compound & system & method & remark & result \\
\hline
dissociation of adsorbed CH$_{3}$OH into adsorbed CH$_{3}$O and H on CO-precovered Ir(211) (9.1 CO per nm²) & periodic surface cell of 1.09 square nanometres & harmonic transition-state theory on rev-vdW-DF2 & this method missed its lab check on clean surfaces' barriers & log10 of the forward rate constant in s⁻¹ at 200 °C 6.1; log10 of the forward rate constant in s⁻¹ at 300 °C 7.2; log10 of the forward rate constant in s⁻¹ at 400 °C 8.0; log10 of the reverse rate constant in s⁻¹ at 300 °C, per site at unit coverages 10.4 \\
the reaction Ru(CH2CHCHCH2)(PhEt)* → Ru(PhEt)* + CH2CHCHCH2* on Ru(0001) precovered with 3.8 NH per nm² & 1.59 nm² cell, PhEt: ethylbenzene & harmonic transition-state theory on rev-vdW-DF2 & this method missed its lab check on clean surfaces' barriers; a bond is so stretched that an adsorbate may be little more than its pieces; the barrier may be far too high, as the path may not begin at the reactant's lowest pose; DFT didn't follow the whole path; may be too fast, as any rise to the separated fragments isn't counted & log10 of the forward rate constant in s⁻¹ at 200 °C 3.4; log10 of the forward rate constant in s⁻¹ at 300 °C 5.0; log10 of the forward rate constant in s⁻¹ at 400 °C 6.1 \\
the reaction cyclo[C(CHCH)CHCHCHCH]* → CHCHCHCHCCHCH* on Ni/Si-terminated NiSi(010) (axes b < a < c) & - & harmonic transition-state theory on RPBE//rev-vdW-DF2 & - & log10 of the forward rate constant in s⁻¹ at 200 °C 2.2; log10 of the forward rate constant in s⁻¹ at 300 °C 4.2; log10 of the forward rate constant in s⁻¹ at 400 °C 5.6; log10 of the reverse rate coefficient in s⁻¹ at 300 °C 2.4 \\
the reaction Al(C2H5)2(Cp)* → Al(C2H5)2* + (Cp)* on Al-terminated D023-ZrAl3(110) & - & harmonic transition-state theory on rev-vdW-DF2 & this method missed its lab check on barriers; a reactant or product has no intact minimum & log10 of the forward rate constant in s⁻¹ at 200 °C 8.0; log10 of the forward rate constant in s⁻¹ at 300 °C 8.9; log10 of the forward rate constant in s⁻¹ at 400 °C 9.6; base-10 logarithm of the reactive sticking coefficient at 300 °C 0.0 \\
reaction Ti(cyclo[CCHCHCHCH])(CH3)2(Cp)* → Ti(CH3)2(Cp)* + cyclo[CCHCHCHCH]* on Si-terminated C49-TiSi2(021) (axes a < c < b) & - & harmonic transition-state theory on rev-vdW-DF2 & this method missed its lab check on barriers; DFT didn't follow the whole path & log10 of the forward rate constant in s⁻¹ at 200 °C 1.9; log10 of the forward rate constant in s⁻¹ at 300 °C 3.9; log10 of the forward rate constant in s⁻¹ at 400 °C 5.3; log10 of the reverse rate constant in s⁻¹ at 300 °C, per site at unit coverages 1.8 \\
reaction CH$_{3}$NCH* → CH$_{2}$NCH* + H* on Si-terminated IrSi(011) (axes b < a < c) precovered with 7.6 Si per nm² & periodic surface cell of 1.57 square nanometres & harmonic transition-state theory on RPBE//rev-vdW-DF2 & the surface itself rearranges & log10 of the forward rate constant in s⁻¹ at 200 °C 0.8; log10 of the forward rate constant in s⁻¹ at 300 °C 2.8; log10 of the forward rate constant in s⁻¹ at 400 °C 4.1; log10 of the reverse rate constant in s⁻¹ at 300 °C, per site at unit coverages 5.8 \\
the reaction Ru(CO)5* → Ru(CO)4* + CO* on Al-terminated RuAl(100) precovered with 16.1 H per nm² & 1.61 nm² cell & harmonic transition-state theory on r2SCAN+rVV10//rev-vdW-DF2 & the same calculation in rev-vdW-DF2 missed its lab check on clean surfaces' barriers; may be too fast, as any rise to the separated fragments isn't counted & log10 of the forward rate constant in s⁻¹ at 200 °C 1.7; log10 of the forward rate constant in s⁻¹ at 300 °C 4.0; log10 of the forward rate constant in s⁻¹ at 400 °C 5.7 \\
the reaction SiH2Cl2* → SiHCl2* + H* on Co/Si-terminated CoSi(100) precovered with 1.9 (EtCp) per nm² & 1.56 nm² cell & harmonic transition-state theory on rev-vdW-DF2 & this method missed its lab check on clean surfaces' barriers; it may split as it lands & log10 of the forward rate constant in s⁻¹ at 200 °C 11.2; log10 of the forward rate constant in s⁻¹ at 300 °C 11.6; log10 of the forward rate constant in s⁻¹ at 400 °C 11.9 \\
the reaction SiH3SiH2SiH2* → SiH3SiH2* + SiH2* on Mo/Si-terminated tetragonal MoSi2(110) & - & harmonic transition-state theory on r2SCAN+rVV10//rev-vdW-DF2 & the same calculation in rev-vdW-DF2 missed its lab check on barriers; a bond is so stretched that an adsorbate may be little more than its pieces & log10 of the forward rate constant in s⁻¹ at 200 °C 7.3; log10 of the forward rate constant in s⁻¹ at 300 °C 8.3; log10 of the forward rate constant in s⁻¹ at 400 °C 9.0 \\
Ni adatom formation via Ni(CH$_{3}$CH(CH$_{3}$)NC(CH$_{3}$)NC(CH$_{3}$)CH$_{3}$)* → Ni* + CH$_{3}$CH(CH$_{3}$)NC(CH$_{3}$)NC(CH$_{3}$)CH$_{3}$* on the Al-terminated (100) face of NiAl & - & harmonic transition-state theory on RPBE//rev-vdW-DF2 & an earlier saddle may be higher & log10 of the forward rate constant in s⁻¹ at 200 °C -0.2; log10 of the forward rate constant in s⁻¹ at 300 °C 2.0; log10 of the forward rate constant in s⁻¹ at 400 °C 3.5; log10 of the reverse rate constant in s⁻¹ at 300 °C, per site at unit coverages -0.1 \\
the reaction SiHCl3* → SiCl3* + H* on Si-terminated TaSi2(10-12) precovered with 7.9 Br per nm² & 1.53 nm² cell & harmonic transition-state theory on r2SCAN+rVV10//rev-vdW-DF2 & the same calculation in rev-vdW-DF2 missed its lab check on clean surfaces' barriers; the surface itself rearranges; the layer has a lower arrangement that the search missed; the barrier may be too high, as the path starts above the reactants' lowest state; the layer rearranges into a higher form than its reference, and a lower one may exist; may include a further rebuilding of the surface; may be too fast, as any rise to the separated fragments isn't counted & log10 of the forward rate constant in s⁻¹ at 200 °C -13.9; log10 of the forward rate constant in s⁻¹ at 300 °C -9.3; log10 of the forward rate constant in s⁻¹ at 400 °C -6.0 \\
the reaction PF2O* → PFO* + F* on Pt(111) & - & harmonic transition-state theory on rev-vdW-DF2 & this method missed its lab check on barriers & log10 of the forward rate constant in s⁻¹ at 200 °C -4.3; log10 of the forward rate constant in s⁻¹ at 300 °C -1.4; log10 of the forward rate constant in s⁻¹ at 400 °C 0.7; log10 of the reverse rate constant in s⁻¹ at 300 °C, per site at unit coverages 7.3 \\
HfSi(210) surface reaction CH$_{3}$OH* → CH$_{2}$OH* + H* (Si-terminated slab, cell edges b < c < a) & - & harmonic transition-state theory on rev-vdW-DF2 & this method missed its lab check on barriers & log10 of the forward rate constant in s⁻¹ at 200 °C -0.7; log10 of the forward rate constant in s⁻¹ at 300 °C 1.5; log10 of the forward rate constant in s⁻¹ at 400 °C 3.1; log10 of the reverse rate constant in s⁻¹ at 300 °C, per site at unit coverages 7.7; base-10 logarithm of the reactive sticking coefficient at 300 °C -4.9 \\
reaction Rh(acac)(cod)* → Rh(cyclo[CCH2CH2CHCHCH2CH2CH])(acac)* + H* on Rh(211) precovered with 11.2 B per nm² & 1.78 nm² cell, acac: acetylacetonate, cod: 1,5-cyclooctadiene & harmonic transition-state theory on RPBE//rev-vdW-DF2 & the surface itself rearranges; may be too fast, as any rise to the separated fragments isn't counted; the reactant is unbound in this method, so this means little & log10 of the forward rate constant in s⁻¹ at 200 °C 3.4; log10 of the forward rate constant in s⁻¹ at 300 °C 5.1; log10 of the forward rate constant in s⁻¹ at 400 °C 6.3 \\
reaction Ni(CH2CHCH2)(Cp)* → Ni(Cp)* + CH2CHCH2* on Si-terminated NiSi2(111) precovered with 15.6 Ni per nm² & periodic surface cell of 1.15 square nanometres & harmonic transition-state theory on RPBE//rev-vdW-DF2 & DFT didn't follow the whole path & log10 of the forward rate constant in s⁻¹ at 200 °C 8.1; log10 of the forward rate constant in s⁻¹ at 300 °C 9.1; log10 of the forward rate constant in s⁻¹ at 400 °C 9.7; log10 of the reverse rate constant in s⁻¹ at 300 °C, per site at unit coverages 1.7; base-10 logarithm of the reactive sticking coefficient at 300 °C -5.9 \\
the reaction CNH* → CN* + H* on Al-terminated Ni2Al3(10-11) & - & harmonic transition-state theory on optB88-vdW//rev-vdW-DF2 & the same calculation in rev-vdW-DF2 missed its lab check on barriers & log10 of the forward rate constant in s⁻¹ at 200 °C -0.8; log10 of the forward rate constant in s⁻¹ at 300 °C 1.7; log10 of the forward rate constant in s⁻¹ at 400 °C 3.5; log10 of the reverse rate constant in s⁻¹ at 300 °C, per site at unit coverages -2.1 \\
the reaction SiH3CH3* → CH3* + SiH3* on Si-terminated CoSi2(111) precovered with 16.1 Si per nm² & 1.12 nm² cell & harmonic transition-state theory on r2SCAN+rVV10//rev-vdW-DF2 & the same calculation in rev-vdW-DF2 missed its lab check on clean surfaces' barriers & log10 of the forward rate constant in s⁻¹ at 200 °C -3.3; log10 of the forward rate constant in s⁻¹ at 300 °C -0.8; log10 of the forward rate constant in s⁻¹ at 400 °C 0.9; log10 of the reverse rate constant in s⁻¹ at 300 °C, per site at unit coverages -11.2; base-10 logarithm of the reactive sticking coefficient at 300 °C -13.4 \\
the reaction Cu(hfac)* → Cu* + hfac* on Al/Cu-terminated η2-CuAl(001) (axes b < c < a) & hfac: hexafluoroacetylacetonate & harmonic transition-state theory on rev-vdW-DF2 & this method missed its lab check on barriers & log10 of the forward rate constant in s⁻¹ at 200 °C 4.0; log10 of the forward rate constant in s⁻¹ at 300 °C 5.5; log10 of the forward rate constant in s⁻¹ at 400 °C 6.6; log10 of the reverse rate constant in s⁻¹ at 300 °C, per site at unit coverages 6.4 \\
SiCl$_{4}$* dissociation to SiCl$_{3}$* + Cl* over Cl-precovered (4.8 nm⁻²), Si-terminated tetragonal WSi$_{2}$(112) & periodic surface cell of 1.24 square nanometres & harmonic transition-state theory on rev-vdW-DF2 & this method missed its lab check on clean surfaces' barriers; the barrier may be too high, as the path starts above the reactants' lowest state; the surface itself rearranges; the layer rearranges into a higher form than its reference, and a lower one may exist & log10 of the forward rate constant in s⁻¹ at 200 °C -5.6; log10 of the forward rate constant in s⁻¹ at 300 °C -2.5; log10 of the forward rate constant in s⁻¹ at 400 °C -0.4; log10 of the reactive sticking coefficient at 300 °C, neglecting site blocking by the layer -16.4 \\
reaction Hf(N(CH3)2)2Cp(NH)* + H* → Hf(N(CH3)2)Cp(NH)* + HN(CH3)2* on Hf/N-terminated HfN(100) & - & harmonic transition-state theory on RPBE//rev-vdW-DF2 & the barrier may be far too high, as the path may not begin at the reactant's lowest pose & 200 °C forward rate constant per site at unit coverages, log10(k/s⁻¹) -7.7; 300 °C forward rate constant per site at unit coverages, log10(k/s⁻¹) -4.1; 400 °C forward rate constant per site at unit coverages, log10(k/s⁻¹) -1.5; log10 of the reverse rate constant in s⁻¹ at 300 °C, per site at unit coverages -4.7 \\
reaction Ti(CH3)2Cp2* → Ti(CH3)Cp2* + CH3* on Si/Ti-terminated Ti5Si3(0001) & - & harmonic transition-state theory on optB88-vdW//rev-vdW-DF2 & the same calculation in rev-vdW-DF2 missed its lab check on barriers; the program warned about an electronic state & log10 of the forward rate constant in s⁻¹ at 200 °C 3.0; log10 of the forward rate constant in s⁻¹ at 300 °C 4.6; log10 of the forward rate constant in s⁻¹ at 400 °C 5.7; base-10 logarithm of the reactive sticking coefficient at 300 °C 0.0 \\
the reaction Mo(C6H6)2* → Mo(cyclo[CCHCHCHCHCH])(C6H6)* + H* on Mo/N-terminated β-Mo2N(001) & - & harmonic transition-state theory on optB88-vdW//rev-vdW-DF2 & the same calculation in rev-vdW-DF2 missed its lab check on barriers; an adsorbed state has a lower form, perhaps behind a barrier & log10 of the forward rate constant in s⁻¹ at 200 °C 10.9; log10 of the forward rate constant in s⁻¹ at 300 °C 11.3; log10 of the forward rate constant in s⁻¹ at 400 °C 11.6 \\
step H$_{2}$O* + Cl* → HCl* + OH* on Mo(321) with a preadsorbed Cl coverage of 7.2 nm⁻² & periodic surface cell of 1.11 square nanometres & harmonic transition-state theory on r2SCAN+rVV10//rev-vdW-DF2 & the same calculation in rev-vdW-DF2 missed its lab check on clean surfaces' barriers & 200 °C forward rate constant per site at unit coverages, log10(k/s⁻¹) 3.8; 300 °C forward rate constant per site at unit coverages, log10(k/s⁻¹) 5.3; 400 °C forward rate constant per site at unit coverages, log10(k/s⁻¹) 6.4; log10 of the reverse rate constant in s⁻¹ at 300 °C, per site at unit coverages 10.7 \\
reaction AlH3(N(CH3)3)* → AlH3* + N(CH3)3* on Al-terminated Al3Ti(110) precovered with 10.0 Cl per nm² & periodic surface cell of 1.4 square nanometres & harmonic transition-state theory on rev-vdW-DF2 & this method missed its lab check on clean surfaces' barriers; the surface itself rearranges; an adsorbed state may be short-lived; it may split as it lands; the layer has a lower arrangement that the search missed; the barrier may be too high, as the path starts above the reactants' lowest state; the saddle has no imaginary mode on a rigid slab; the layer rearranges into a higher form than its reference, and a lower one may exist; may include a further rebuilding of the surface; may be too fast, as any rise to the separated fragments isn't counted & log10 of the forward rate constant in s⁻¹ at 200 °C -7.4; log10 of the forward rate constant in s⁻¹ at 300 °C -3.7; log10 of the forward rate constant in s⁻¹ at 400 °C -1.1 \\
elementary step SiH$_{4}$* → SiH$_{3}$* + H* on the Si termination of Mo$_{3}$Si(110) at 6.7 nm⁻² I precoverage & periodic surface cell of 1.35 square nanometres & harmonic transition-state theory on optB88-vdW//rev-vdW-DF2 & the same calculation in rev-vdW-DF2 missed its lab check on clean surfaces' barriers; an adsorbed state may be short-lived; the layer rearranges into a higher form than its reference, and a lower one may exist & log10 of the forward rate constant in s⁻¹ at 200 °C 0.0; log10 of the forward rate constant in s⁻¹ at 300 °C 1.8; log10 of the forward rate constant in s⁻¹ at 400 °C 3.1 \\
reaction Cu(Me-amd)* → Cu(CH3NC(CH3)NCH2)* + H* on Al-terminated θ-CuAl2(001) precovered with 6.8 CH3 per nm² & 1.46 nm² cell, Me-amd: N,N'-dimethylacetamidinate & harmonic transition-state theory on RPBE//rev-vdW-DF2 & the surface itself rearranges; the layer rearranges into a higher form than its reference, and a lower one may exist; may be too fast, as any rise to the separated fragments isn't counted & log10 of the forward rate constant in s⁻¹ at 200 °C -3.5; log10 of the forward rate constant in s⁻¹ at 300 °C -0.6; log10 of the forward rate constant in s⁻¹ at 400 °C 1.5; log10 of the reactive sticking coefficient at 300 °C, neglecting site blocking by the layer -9.1 \\
reaction SiH3CH3* → CH3* + SiH3* on Ru/Si-terminated CsCl-type RuSi(110) precovered with 13.4 O per nm² & periodic surface cell of 0.97 square nanometres & harmonic transition-state theory on optB88-vdW//rev-vdW-DF2 & the same calculation in rev-vdW-DF2 missed its lab check on clean surfaces' barriers; the surface itself rearranges; the layer rearranges into a lower form than its reference; it may split as it lands; the layer has a lower arrangement that the search missed; counts from the reactant's rearranged layer; the top may be too high, as its layer is in a higher form than the reactant's; may include a further rebuilding of the surface & log10 of the forward rate constant in s⁻¹ at 200 °C -30.8; log10 of the forward rate constant in s⁻¹ at 300 °C -23.6; log10 of the forward rate constant in s⁻¹ at 400 °C -18.5 \\
SiCl$_{4}$* scission to SiCl$_{3}$* + Cl* on Si-terminated ZrSi$_{2}$ (021) (axis convention c < a < b) & - & harmonic transition-state theory on r2SCAN+rVV10//rev-vdW-DF2 & the same calculation in rev-vdW-DF2 missed its lab check on barriers; DFT didn't follow the whole path & log10 of the forward rate constant in s⁻¹ at 200 °C 8.5; log10 of the forward rate constant in s⁻¹ at 300 °C 9.2; log10 of the forward rate constant in s⁻¹ at 400 °C 9.6; log10 of the reverse rate constant in s⁻¹ at 300 °C, per site at unit coverages -6.1; base-10 logarithm of the reactive sticking coefficient at 300 °C -3.6 \\
the reaction Al(C2H5)2(Cp)* → Al(C2H5)2* + (Cp)* on Al/Ir-terminated IrAl(110) & - & harmonic transition-state theory on RPBE//rev-vdW-DF2 & an adsorbate's ring lies on the surface, and has nearly left its metal & log10 of the forward rate constant in s⁻¹ at 200 °C 10.6; log10 of the forward rate constant in s⁻¹ at 300 °C 11.4; log10 of the forward rate constant in s⁻¹ at 400 °C 12.0 \\
reaction Al(CH3)3* → Al(CH3)2* + CH3* on Al-terminated γ-TiAl(110) precovered with 17.5 Al per nm² & periodic surface cell of 1.37 square nanometres & harmonic transition-state theory on r2SCAN+rVV10//rev-vdW-DF2 & the same calculation in rev-vdW-DF2 missed its lab check on clean surfaces' barriers; an adsorbed state may be short-lived; the slab's lower magnetic state isn't used & log10 of the forward rate constant in s⁻¹ at 200 °C 11.7; log10 of the forward rate constant in s⁻¹ at 300 °C 11.9; log10 of the forward rate constant in s⁻¹ at 400 °C 12.0; log10 of the reverse rate constant in s⁻¹ at 300 °C, per site at unit coverages 10.6 \\